When ordered MgSnP<sub>1.5</sub>As<sub>0.5</sub> [C2] is calculated with DFT-PBEsol, the lowest optical phonon frequency at Γ (imaginary shown as negative) is 73.02 cm-1.
We ran PET-OMat-S (machine-learned potential) on niccolite (nickel arsenide) (-1.5% biaxial strain in the (10-10) plane) and found that its lowest optical phonon frequency at Γ (imaginary shown as negative) is 119.3 cm-1.
We ran MACE-MPA-0 (machine-learned potential) on Al<sub>5</sub>InP<sub>5</sub>Sb [Cm] and found that its lowest optical phonon frequency at Γ (imaginary shown as negative) is 68.13 cm-1.
When YRhP [I41md] is calculated with PET-OMat-S (machine-learned potential), the lowest optical phonon frequency at Γ (imaginary shown as negative) is 95.40 cm-1.
We ran PET-MAD-S 1.6 (machine-learned potential) on ordered CdSe<sub>0.8</sub>Te<sub>0.2</sub> [R3m] and found that its lowest optical phonon frequency at Γ (imaginary shown as negative) is 23.27 cm-1.
We ran MACE-MPA-0 (machine-learned potential) on Zn<sub>2</sub>ScCaGe<sub>2</sub> [P-3m1] and found that its lowest optical phonon frequency at Γ (imaginary shown as negative) is 53.31 cm-1.
We ran MACE-MPA-0 (machine-learned potential) on Sn<sub>2</sub>Ge<sub>5</sub>Se<sub>7</sub> [R-3m] and found that its lowest optical phonon frequency at Γ (imaginary shown as negative) is -44.45 cm-1.
We ran PET-OMat-S (machine-learned potential) on Nb<sub>2</sub>P [Pnma] and found that its lowest optical phonon frequency at Γ (imaginary shown as negative) is 97.46 cm-1.
We ran DFT-PBEsol on CuLi<sub>3</sub>Ir<sub>8</sub>Ge<sub>4</sub> [I4/mmm] and found that its lowest optical phonon frequency at Γ (imaginary shown as negative) is 77.55 cm-1.
We ran GFN1-xTB (tight binding) on Al3PAs2 [I-4m2] and found that its lowest optical phonon frequency at Γ (imaginary shown as negative) is 62.23 cm-1.
When Rh<sub>2</sub>MnSeO<sub>8</sub> [P2/m] is calculated with MACE-MPA-0 (machine-learned potential) (remark: doubtful), the lowest optical phonon frequency at Γ (imaginary shown as negative) is 92.63 cm-1.
When Al<sub>5</sub>Au<sub>3</sub> [Pmmm] is calculated with EAM (force field), the lowest optical phonon frequency at Γ (imaginary shown as negative) is 57.67 cm-1.
We ran GFN1-xTB (tight binding) on silicon [C2/m] and found that its lowest optical phonon frequency at Γ (imaginary shown as negative) is 88.56 cm-1.
When CH7F5N6O2S [P-1] (at 3 GPa) is calculated with rVV10, the lowest optical phonon frequency at Γ (imaginary shown as negative) is 53.18 cm-1.
We ran PET-OMat-S (machine-learned potential) on Pb<sub>2</sub>Cu<sub>2</sub>Mg<sub>3</sub>P<sub>4</sub> [P-3m1] and found that its lowest optical phonon frequency at Γ (imaginary shown as negative) is 31.23 cm-1.
We ran SevenNet-0 (machine-learned potential) on ordered Mg<sub>0.6</sub>Hg<sub>0.4</sub>Se<sub>0.2</sub>Te<sub>0.8</sub> [R3m] and found that its lowest optical phonon frequency at Γ (imaginary shown as negative) is 19.25 cm-1.
We ran PET-MAD-S 1.6 (machine-learned potential) on SnCu<sub>2</sub>P<sub>2</sub> [P-3m1] and found that its lowest optical phonon frequency at Γ (imaginary shown as negative) is 81.67 cm-1.
When Hf2FeNi9 [P4/mmm] is calculated with DFT-PBEsol, the lowest optical phonon frequency at Γ (imaginary shown as negative) is 91.89 cm-1.
When rutile magnesium fluoride [P4<sub>2</sub>/mnm] (+1% biaxial strain in the (110) plane) is calculated with DFT-PBEsol, the lowest optical phonon frequency at Γ (imaginary shown as negative) is 90.72 cm-1, the mean high-frequency relative permittivity is 2.038 and the orientationally averaged refractive index in the long-wavelength limit is 1.427. Experiment gives unstrained MgF2 (P42/mnm) a refractive index of 1.34 (polycrystal, at 5000 nm). Experiment gives unstrained MgF2 (rutile, P42/mnm) an electronic permittivity of 1.9.
When ordered Mg<sub>0.8</sub>Zn<sub>0.2</sub>Se<sub>0.2</sub>Te<sub>0.8</sub> [I-4m2] is calculated with PET-OMAD-S (machine-learned potential), the lowest optical phonon frequency at Γ (imaginary shown as negative) is 33.31 cm-1.
We ran PET-MAD-S 1.6 (machine-learned potential) on In5Ga3P4As4 [R3m] and found that its lowest optical phonon frequency at Γ (imaginary shown as negative) is 26.85 cm-1.
We ran GFN1-xTB (tight binding) on SnGe9Si2 [P-4m2] and found that its lowest optical phonon frequency at Γ (imaginary shown as negative) is 34.30 cm-1.
We ran DFT-PBEsol on ordered Hf<sub>0.5</sub>Ti<sub>0.5</sub>O<sub>2</sub> [P-42<sub>1</sub>m] (+1.6% biaxial strain in the (001) plane) (remark: doubtful) and found that its lowest optical phonon frequency at Γ (imaginary shown as negative) is -55.82 cm-1.
We ran PET-MAD-S 1.6 (machine-learned potential) on Nb<sub>2</sub>GeAs<sub>3</sub> [P-4m2] and found that its lowest optical phonon frequency at Γ (imaginary shown as negative) is 107.2 cm-1.
We ran DFT-PBEsol on InSc<sub>2</sub>S [P6<sub>3</sub>/mmc] and found that its lowest optical phonon frequency at Γ (imaginary shown as negative) is 61.93 cm-1.
We ran PBEsol+D3(BJ) on Sr2TeI2 [R-3m] and found that its lowest optical phonon frequency at Γ (imaginary shown as negative) is 49.68 cm-1, its mean high-frequency relative permittivity is 4.681, its orientationally averaged refractive index in the long-wavelength limit is 2.164 and its birefringence (n<sub>e</sub> − n<sub>o</sub>) is -0.070.
We ran PET-MAD-S 1.6+D3(BJ) (machine-learned potential) on Na8SF6 [R-3] and found that its lowest optical phonon frequency at Γ (imaginary shown as negative) is 68.11 cm-1.
When Pb<sub>2</sub>In<sub>4</sub>RhLa<sub>2</sub> [I4/mmm] is calculated with DFT-PBEsol, the lowest optical phonon frequency at Γ (imaginary shown as negative) is 37.40 cm-1.
When La<sub>6</sub>SiC<sub>2</sub>I<sub>6</sub> [C2/m] is calculated with SevenNet-l3i5+D3(BJ) (machine-learned potential), the lowest optical phonon frequency at Γ (imaginary shown as negative) is 45.90 cm-1.
When Sn2ZnSb2 [P3m1] is calculated with PET-MAD-S 1.6 (machine-learned potential), the lowest optical phonon frequency at Γ (imaginary shown as negative) is 30.68 cm-1.
When ordered BaS<sub>0.25</sub>Se<sub>0.75</sub> [R-3m] is calculated with DFT-PBEsol, the lowest optical phonon frequency at Γ (imaginary shown as negative) is 49.28 cm-1.
We ran rVV10 on CHN [I4mm] (at 4 GPa) and found that its lowest optical phonon frequency at Γ (imaginary shown as negative) is 292.0 cm-1.